DFT results

Formula  Symmetry  Case  Method  Remark  Net magnetic moment [μB/atom]
GaMn$_2$AgSe$_4$  I$\bar{4}$2m  with the lattice vectors of AgZn$_2$GaSe$_4$  hybrid DFT (HSE06)  -  1.2
VCr$_3$MgTe$_8$  R3m  -  optB88-vdW  -  0.7
IrAgCuBr$_6$  R3  (0001) in-plane biaxial strain of +2.4%, no out-of-plane cell relaxation  r2SCAN+D3(BJ)  -  0.1
CdMnS2  Cm  +0.5% biaxial strain in the (100) plane  DFT (PBEsol)  -  0.0
Al$_4$GaFe$_7$  P$\bar{3}$m1  -  hybrid DFT (HSE06)  -  1.5
Al$_2$CuGeO$_6$  P$\bar{3}$m1  -  rev-vdW-DF2  -  0.1
PdUAs$_2$  P4/nmm  -  MS-B86bl  -  0.3
CuMn$_5$Ge$_2$  Amm2  [010] axis strained uniaxially by -2%  hybrid DFT (HSE06)  -  2.5
1T-VTe2  P-3m1  spins alternating (10-11) planes  MS-PBEl  -  0.0
LaVO3  Imma  -  DFT (r2SCAN)  -  0.4
GaFe$_7$  I4/mmm  -  TPSS  -  2.1
Ni$_2$Pt$_2$Fe$_3$Mn$_3$  P4mm  P = 6 GPa  GAM  -  2.1
BaCoC2O6  R-3m  spins ferromagnetic  DFT (PBEsol)  -  0.3
InAu$_2$PdCo  P3m1  [0001] axis strained uniaxially by -2%  HISS  -  0.0
CdLa2MnO6  R3  R3 order with 57% unlike pairs  DFT (PBEsol)  -  0.3
CoCu  P-3m1  at 5 GPa  MVS  -  0.9
RbMnCl3  Pm-3m  -  PBEsol+SOC  -  0.0
FeMn$_3$Hf$_2$  R$\bar{3}$m  biaxial ε$_∥$ = +1.5%, (10$\bar{1}$0) plane  DFT (PBEsol)  -  0.5
GaFe$_2$AgTe$_4$  P1  -  BEEF-vdW  not the ground state  0.8
InCu$_2$AuCo$_2$  P3m1  P = 16 GPa  WC  -  0.3
Ni$_5$Co$_5$Fe$_2$  C2/m  biaxial ε$_∥$ = +1%, (010) plane  DFT (PBEsol)  -  1.4
RhRbCsCl$_4$Br$_2$  I$\bar{4}$m2  -  DFT (LDA)  -  0.1
BaMoSe3  P63/mmc  -  optPBE-vdW  -  0.3
Ag$_2$Mn$_2$AsS$_6$  C2/m  alternating spin-up and spin-down (100) planes  hybrid DFT (HSE06)  -  0.0
Co2PtFe4  I4mm  -  DFT (PBEsol)  -  2.0
Mn6Ge2P  P-62m  spins ferromagnetic  AM05  -  1.0
CoPt2Ni9  P4/mmm  -  DFT (r2SCAN)  -  0.8
Sc5Mn4Pd  P4/mmm  -  DFT (r2SCAN)  -  1.3
Mn2Au4Ag3  C2/m  -  hybrid DFT (HSE06)  -  1.0
Ti3Co3NiPtAl2  Cm  -3.6% uniaxial strain along [010]  DFT (r2SCAN)  -  0.3
FeCaAs$_2$O$_6$  R3  -  hybrid DFT (HSE06)  -  0.4
Ni$_7$Rh  Fm$\bar{3}$m  biaxial ε$_∥$ = -1.6%, (001) plane  v2-sregTM  -  0.7